rhombohedral lanthanum oxide fluoride by r2SCAN -> dE_g/dP 9.7 meV/GPa, computed change in band gap per unit volumetric strain -1.16 eV, computed derivative of the smallest direct gap with respect to ln V -1.16 eV, bulk modulus B 119 GPa
Pr3OsO7 (space group Cmcm) by r2SCAN (remark: 4f levels left out; 4f moments left out) -> dE_g/dP -12.8 meV/GPa, computed change in band gap per unit volumetric strain 1.66 eV, computed derivative of the smallest direct gap with respect to ln V 1.46 eV, logarithmic volume derivative of the magnetic moment 0.03, bulk modulus B 129 GPa
ZnMgSe₂ (space group R3m) by r2SCAN+rVV10 -> dE_g/dP 67.2 meV/GPa, computed change in band gap per unit volumetric strain -3.90 eV, computed derivative of the smallest direct gap with respect to ln V -3.90 eV, bulk modulus B 58.0 GPa
ScAuCaTe₃ (space group P2₁/m) by r2SCAN+rVV10 -> dE_g/dP -49.4 meV/GPa, computed change in band gap per unit volumetric strain 2.23 eV, computed derivative of the smallest direct gap with respect to ln V 2.77 eV, bulk modulus B 45.2 GPa
alpha-dilithium oxide by r2SCAN -> dE_g/dP 24.6 meV/GPa, computed change in band gap per unit volumetric strain -2.14 eV, computed derivative of the smallest direct gap with respect to ln V -7.94 eV, bulk modulus B 87.2 GPa; vs lab value: bulk modulus = 90 GPa (anti-fluorite)
double perovskite YSr₂SbO₆ by r2SCAN -> dE_g/dP 68.2 meV/GPa, computed change in band gap per unit volumetric strain -9.91 eV, computed derivative of the smallest direct gap with respect to ln V -9.87 eV, bulk modulus B 145 GPa
RbSbO₂ (space group C2/c) by r2SCAN -> dE_g/dP -72.4 meV/GPa, computed change in band gap per unit volumetric strain 1.51 eV, computed derivative of the smallest direct gap with respect to ln V 1.67 eV, bulk modulus B 20.9 GPa
Rb2AlF5 (space group P4/mmm) by r2SCAN -> dE_g/dP 146 meV/GPa, computed change in band gap per unit volumetric strain -4.07 eV, computed derivative of the smallest direct gap with respect to ln V -4.10 eV, bulk modulus B 27.9 GPa